* amorphous SiO2 with 4.1 OH per nm², isopropanol adsorbed, 1.45 nm² cell, gas at 10 Pa: transition-state theory on ωB97M-V//r2SCAN+rVV10 (remark: not checked against measurements; one patch of a glass that a learned potential made; the slab has a lower form) log10 of the equilibrium fractional coverage by the intact molecule at 250 °C, ignoring reactions -3.5